| Compound | Space group | System | Functional | Result |
|---|---|---|---|---|
| La2ZnZrO6 | P21/c | - | r²SCAN+rVV10 | net magnetic moment μ 0.00 μB per atom |
| Fe₂MnN₃ | Imm2, No. 44 | (010) surface | r²SCAN | vacuum work function 4.72 eV |
| AuTh₄As₃ | Cmcm, No. 63 | (111) surface | r²SCAN+rVV10 | surface energy σ 1.12 J/m² |
| Ge₃Se₄ | P1̄, No. 2 | - | r²SCAN | mass per unit volume 4.22 g cm⁻³; decomposition energy ΔEd (compound minus competing phases) -6 meV/atom; E_coh 3.39 eV/atom |
| BaTlF₅ | P2₁2₁2₁, No. 19 | gap: HSE06, wavelength: 589, thickness: 500 | r²SCAN+rVV10 with independent particles and HSE06's gap, at long wavelengths | long-wavelength refractive index (IPA) 1.67; IPA birefringence Δn(0) in the static limit 0.051 |
| Mn₂Ti₄Sc | I4/mmm, No. 139 | (103) surface | GGA-PBEsol | surface energy σ 1.98 J/m² |
| BeV₅Nb₂SiB₄ | P4/mcc, No. 124 | - | r²SCAN | mass per unit volume 6.03 g cm⁻³; decomposition energy ΔEd (compound minus competing phases) 129 meV/atom; E_coh 6.00 eV/atom; Fermi-level density of states 0.42 per eV per atom |
| Fe₂Ca₃B₄C₄As₂ | C2, No. 5 | - | r²SCAN | bulk elastic modulus 108 GPa |